Calculations on LiCa2La3Co3Cu3 (C2) with HSE06 (remark: doubtful: this method may have relaxed the cell to another structure than the given one) yield an E_f of 0.2 eV/atom.
With HSE06+D3, we obtain for InSiTe3 (P-31m, #162) (-1.6% uniaxial strain along [1-100]) a calculated smallest valence-to-conduction band gap at the same k-point of 1.286 eV, a ΔE vs. the undeformed cell of 1.830 meV/atom and a tension-positive uniaxial stress of -1.191 GPa.
With r2SCAN, we obtain for Al2B4N5Sb (R3) (on the lattice of Al2B4N5As) a calculated E_gap of 3.0 eV.
Calculations on rutile SnO2 (+3.6% uniaxial strain along [001]) with GW (G0W0 from r2SCAN) yield a calculated smallest valence-to-conduction band gap at the same k-point of 2.614 eV. When unstrained SnO2 (P42/mnm) is measured, the band gap is 3.6 eV (bulk).
Calculations on BaPd (R-3m, #166) with HSE06 yield an E_f of -0.6 eV/atom.
Calculations on GaAlNAs (P3m1, #156) (at 3 GPa) with LDA yield an atomic volume of 16 A^3/atom.
Calculations on MoRe8 (I4/mmm, #139) with PBEsol yield an atomic volume of 15 A^3/atom.
With rev-vdW-DF2, we obtain for cristobalite-type GeO2 (P4_12_12, #92) (-1% biaxial strain in the (100) plane) a ΔE vs. the undeformed cell of 0.556 meV/atom and an average in-plane stress (σxx + σyy)/2 (tensile > 0) of -0.699 GPa.